W at the coincidence interface of Rh(111) with bcc Ta(110), one solute atom per 0.75 nm², matched at 6:5 surface cells, rotated by 19.5°, Ta strained by -0.4% and -2.4% by RPBE (remark: the same calculation in r2SCAN missed its lab check; an idealized interface, with no sites tried inside the Ta; the conductor would break within itself first) → change in ideal work of separation per segregant atom, Rice-Wang thermodynamic model, segregant on the Rh fracture surface (negative if embrittling) -0.48 eV
α-Al2O3 (space group R-3c, #167), pair made of Si on the Al site and H at an interstitial site, total magnetic moment 1 μB for q = -1 and 0 μB for q = -2, metastable configuration at q = -2 by DD-r2SCAN (remark: such values missed their lab check) → optical ionization energy (vertical) for electron detrapping from charge -2 3.55 eV, vertical transition energy for radiative hole capture, initial charge state -2 6.60 eV
a shorted capacitor of polar (Pca21) HfO2 (111) between Ru(0001) electrodes, 6 cation planes thick, hcp Ru strained to fit the film, abrupt single-domain model, polarization counted from cubic fluorite, with 1/2 H added for each outermost cation at its top interface, polarized toward the top interface by TASK on r2SCAN+rVV10 geometries (remark: not checked against measurements) → ΔΦBn (top interface, vs. stoichiometric interface) -0.09 eV
(100) face of ZnCl2 in the δ phase, ligand transfer Cl* + Sn(acac)2 → acac* + SnCl(acac), which hands acac to a top Zn atom (originally bonded to 4 Cl), in-plane supercell area: 1.82 nm2 by ωB97M-V//r2SCAN+rVV10 (remark: r2SCAN+rVV10 missed its lab check on barriers; a lower path may exist; no saddle was found) → Ea from the adsorbed state 1.07 eV
amorphous In-Zn oxide (In:Zn = 5:1), metal with a share of the trapped electrons at interstitial H (charge -1; with two electrons trapped on metals) by r2SCAN ΔSCF (remark: not checked against measurements; a learned potential made the glass; most sites may ionize in a larger cell; some sites aren't minima in HSE06; most sites include a lasting rearrangement of the glass; most sites are probably less stable than at charge +1) → 1σ of the In 3d CLS (N = 44 sites with In as that atom) 0.20 eV
polar orthorhombic (Pca21) HfO2 with Y on 6.25% of the cation sites and compensating vacancies on 1.56% of the O sites, (001) film at 0% biaxial strain, one quasi-random Hf30Y2O63 cell, uniform polarization reversal with oxygen crossing the cation planes, through Pbcm by HSE06 on r2SCAN+rVV10 geometries → calculated energy band gap (at the transition state) 4.86 eV
bare (10-10) surface of GaN, ordered monolayer of the carboxylic acid C12H25NO2 (R-COOH → RCOO* + H*, R = 11-aminoundecyl, H* on a surface anion), 1-molecule cell, 3.04 molecules/nm² by r2SCAN+rVV10 on rev-vdW-DF2 geometries (remark: this kind of calculation missed its lab check; such changes were mostly too negative) → work function shift ΔΦ on coating (vacuum-level step, excluding band bending) -1.44 eV
a-ZrO2, reaction Zr-O + CH3OH → Zr-OCH3 + H-O of one molecule with one Zr-O bond, one bond chosen as representative, 2.13 Å long, coordination 6 O at the attacked Zr and 3 Zr at the leaving O, angles to the bond at that O 110° and 143° by PBE0-D3(BJ) on r2SCAN+rVV10 geometries (remark: the same calculation in r2SCAN+rVV10 missed its lab check on reaction energies; a learned potential made the glass; other bonds change too; the search is unsure in glasses with a metal; the molecule splits at another bond first; the attacked bond doesn't fully break) → E(product) − E(empty glass) − E(free molecule) 2.12 eV